First-principles data

NiTe<sub>2</sub>V<sub>2</sub>O<sub>10</sub> (P-1, triclinic)
functional: PBEsol
maximum atom-resolved spin moment: 1.451 Bohr magnetons

SrCa2ZnN (Pmmm), Ba substituting for Sr, 1 in 6
functional: r²SCAN+D3(BJ)
electronic DOS in a window of about ±0.4 eV centered on the Fermi energy: 0.661 states/eV per atom

Al<sub>4</sub>PAsSb<sub>2</sub> (P3m1, trigonal), In incorporated on the Al sublattice (next to 1 As and 3 Sb), 1/36 substitution
functional: r2SCAN
unit cell dimension a: 4.151 Å
c: 13.70 Å
average distance from the impurity site to the 4 nearest atoms: 2.698 Å
relative variation of the volume per atom: 0.530 %

CeAu4ZnGa (I-4m2)
functional: WC
magnetization M: 0.07 μ_B/atom

Sr<sub>2</sub>RuFeO<sub>6</sub> (C2/m, monoclinic), neutral Sr monovacancy, 40 atoms/cell
functional: M08-SO
calculated widest DOS gap near the Fermi level E<sub>F</sub>: 1.200 eV
calculated energy gap between occupied and unoccupied states: 0.000 eV
net spin magnetisation per cell: 30 Bohr magnetons
maximum atom-resolved spin moment: 4.341 Bohr magnetons

ZnCN<sub>2</sub> (zinc cyanamide) (I-42d, tetragonal), (110) face, t<sub>film</sub> = 9.3 Å
functional: EV93
calculated direct band gap: 3.836 eV

Bi3InSe6 (P21/m), Br substituting for Se (site 2 of 6), 1 in 24
functional: PBEsol
remark: doubtful
substitution energy: -0.55 eV

Y<sub>2</sub>Au<sub>2</sub>Pb (P4<sub>2</sub>/mnm, tetragonal)
functional: PET-OMat-S (machine-learned potential)
bulk modulus: 69 GPa

Ag<sub>6</sub>GeSO<sub>8</sub> (I4<sub>1</sub>/amd, tetragonal), Mo incorporated on the Ag sublattice (5-fold site), 1/12 substitution
functional: EV93
net spin magnetisation per cell: 0.998 Bohr magnetons
maximum atom-resolved spin moment: 0.727 Bohr magnetons

Sc<sub>2</sub>IrAl (Fm-3m, cubic), Hf incorporated on the Sc sublattice, 1/16 substitution
functional: r2SCAN
electronic DOS in a window of about ±0.4 eV centered on the Fermi energy: 0.363 states/eV per atom

VCo<sub>2</sub>NiSi<sub>5</sub>(100) (Imm2, orthorhombic), t<sub>film</sub> = 3.7 Å
functional: r2SCAN
electronic DOS in a window of about ±0.2 eV centered on the Fermi energy: 0.444 states/eV per atom

NiGaSnSiO<sub>6</sub> (R3, rhombohedral)
functional: PBEsol
electronic DOS in a window of about ±0.4 eV centered on the Fermi energy: 0.341 states/eV per atom
spin polarisation in the vicinity of the Fermi level: -64.10 %
maximum atom-resolved spin moment: 1.348 Bohr magnetons

Ti<sub>2</sub>GaGe<sub>3</sub>(110) (Amm2, orthorhombic), t<sub>film</sub> = 7.7 Å
functional: LDA
electronic DOS in a window of about ±0.2 eV centered on the Fermi energy: 0.572 states/eV per atom

Cd<sub>5</sub>Se<sub>4</sub>Te(100) (I-4, tetragonal), t<sub>film</sub> = 9.7 Å
functional: PBEsol
E<sub>surf</sub>: 0.60 J m-2

CaHf3N4 (P63/mmc), Zr substituting for Hf (site 1 of 2), 5.56% Zr
functional: r2SCAN
electronic DOS in a window of about ±0.4 eV centered on the Fermi energy: 0.226 states/eV per atom

GeAl<sub>2</sub>O<sub>4</sub> (Ama2, orthorhombic), neutral Ge self-interstitial, 42 atoms/cell
functional: HSE06
largest host-atom relaxation distance: 0.730 Å

Ag<sub>4</sub>Al<sub>5</sub>(010) (P-1, triclinic), t<sub>film</sub> = 8.5 Å
functional: r2SCAN
electronic DOS in a window of about ±0.2 eV centered on the Fermi energy: 0.268 states/eV per atom

Au<sub>6</sub>CuAl<sub>2</sub> (Fmmm, orthorhombic), Ge incorporated on the Al sublattice, 1/6 substitution
functional: HSE06
electronic DOS in a window of about ±0.4 eV centered on the Fermi energy: 0.259 states/eV per atom

Rb<sub>2</sub>TeO<sub>2</sub>F<sub>4</sub>(101) (I4/m, tetragonal), t<sub>film</sub> = 15.3 Å
functional: HISS+SOC
calculated direct band gap: 6.430 eV

Ni<sub>4</sub>Cu<sub>2</sub>Ag (Amm2, orthorhombic)
functional: EAM (force field)
Hill shear modulus: 43.40 GPa
E<sub>Hill</sub>: 115.9 GPa
highest Γ-point phonon frequency of the simulation cell: 274.9 cm^-1
excess enthalpy over a mechanical mixture of I4/mmm Ni<sub>4</sub>Cu<sub>3</sub> and I4/mmm Ni<sub>4</sub>Ag<sub>3</sub>: 32.43 meV/atom
isotropic Poisson ratio (VRH): 0.335
longitudinal sound velocity v<sub>l</sub> (polycrystalline): 4.392 km s⁻¹

Hf<sub>2</sub>WTiO<sub>8</sub>(010) (Immm, orthorhombic), t<sub>film</sub> = 10.0 Å
functional: r2SCAN
remark: doubtful
E<sub>surf</sub>: 1.23 J m-2

Y<sub>2</sub>RuFe<sub>3</sub> (P6<sub>3</sub>/mmc, hexagonal)
functional: PET-OMat-S (machine-learned potential)
lowest q = 0 optical phonon frequency ν<sub>opt</sub> (minus sign if imaginary): 78.06 cm^-1

Ir2CoPt (R3m)
functional: HSE06
magnetization M: 0.63 μ_B/atom

Sc<sub>2</sub>ZnO<sub>4</sub> (Fd-3m, cubic), In incorporated on the Sc sublattice, 1/8 substitution
functional: r²SCAN+rVV10
calculated widest DOS gap near the Fermi level E<sub>F</sub>: 3.669 eV
calculated energy gap between occupied and unoccupied states: 3.669 eV